Computed values

Q: What does r2SCAN give for Ga2NiZr (Cmcm)?
A: The enthalpy of formation is -0.64 eV/atom.

Task: estimate the r2SCAN result for In9Pd4Sc11 (Cmmm).
Answer: enthalpy of formation -0.73 eV/atom

Task: estimate the r2SCAN result for CeRhPbH2 (P63/mmc).
Answer: enthalpy of formation -0.58 eV/atom

Task: estimate the r2SCAN+rVV10 result for H5NNa2 (Cm).
Answer: enthalpy of formation -0.27 eV/atom

Task: estimate the r2SCAN result for CuPdAsSe2 (Cmc21).
Answer: enthalpy of formation -0.32 eV/atom

Q: What does r2SCAN give for AuS3ScSn (Cmcm)?
A: The enthalpy of formation is -1.08 eV/atom.

Task: estimate the r2SCAN result for CsCuF6Ge (C2).
Answer: enthalpy of formation -2.47 eV/atom

Q: What does r2SCAN give for AcNp3O12Rb4 (Im-3m)?
A: The enthalpy of formation is -2.94 eV/atom.

Q: What does r2SCAN give for Hf7O15Sr (P1)?
A: The enthalpy of formation is -3.69 eV/atom.

Task: estimate the r2SCAN+U result for Cr5KO8 (C2/m).
Answer: enthalpy of formation -2.30 eV/atom

Task: estimate the r2SCAN result for Ba3In2MoO9 (Immm).
Answer: enthalpy of formation -2.54 eV/atom

Task: estimate the r2SCAN+rVV10 result for Cl2In2O5Sb2 (P-1).
Answer: enthalpy of formation -1.61 eV/atom

Q: What does r2SCAN+U+rVV10 give for H2I3Ti (P6_3/mmc)?
A: The enthalpy of formation is -0.59 eV/atom.

Task: estimate the r2SCAN+rVV10 result for K2SnSb2Se6 (P-3).
Answer: enthalpy of formation -0.71 eV/atom

Task: estimate the r2SCAN result for Ni9WZn2 (P4/mmm).
Answer: enthalpy of formation -0.12 eV/atom

Task: estimate the r2SCAN result for PPd5Sc (P4/mmm).
Answer: enthalpy of formation -0.80 eV/atom

Task: estimate the r2SCAN result for ZnCrIrO6 (P42nm).
Answer: enthalpy of formation -1.36 eV/atom

Task: estimate the r2SCAN+rVV10 result for C6H2BrClI2 (P21).
Answer: enthalpy of formation 0.14 eV/atom

Q: What does r2SCAN give for Al4HfZn (Cmmm)?
A: The enthalpy of formation is -0.20 eV/atom.

Task: estimate the r2SCAN+rVV10 result for C10H14Br2ClN (P-1).
Answer: enthalpy of formation -0.16 eV/atom

Q: What does r2SCAN give for CaIrP (P2_13)?
A: The enthalpy of formation is -1.13 eV/atom.

Task: estimate the r2SCAN+rVV10 result for BaRhAuBi2 (P21/m).
Answer: enthalpy of formation -0.58 eV/atom

Q: What does r2SCAN+U give for K2Li3FeO4 (P21/c)?
A: The enthalpy of formation is -1.87 eV/atom.

Q: What does r2SCAN give for Pd6YZn6 (Immm)?
A: The enthalpy of formation is -0.59 eV/atom.

Q: What does r2SCAN+rVV10 give for Ba2In2PSb2 (P-1)?
A: The enthalpy of formation is -0.77 eV/atom.

Task: estimate the r2SCAN+rVV10 result for C8H18BrNO2SZn (P-1).
Answer: enthalpy of formation -0.31 eV/atom

Q: What does r2SCAN+rVV10 give for C10H6Br2Cl2CuF2N2 (P2_1/c)?
A: The enthalpy of formation is -0.23 eV/atom.

Task: estimate the r2SCAN result for Ir3Zr5 (P6_3/mcm).
Answer: enthalpy of formation -0.81 eV/atom

Q: What does r2SCAN+rVV10 give for magnesium tungstate (C2/c)?
A: The enthalpy of formation is -2.62 eV/atom.
Measurements on MgWO4 (P2/c) find a formation enthalpy of -345.2 kcal/mol, or -2.495 eV/atom (298 K).

Task: estimate the r2SCAN+rVV10 result for Br7KSn2Tl2 (Imm2).
Answer: enthalpy of formation -1.00 eV/atom

Task: estimate the r2SCAN+rVV10 result for As3La6P2S (C2/m).
Answer: enthalpy of formation -1.96 eV/atom

Q: What does r2SCAN give for Ti2MnIn (P4/mmm)?
A: The enthalpy of formation is -0.20 eV/atom.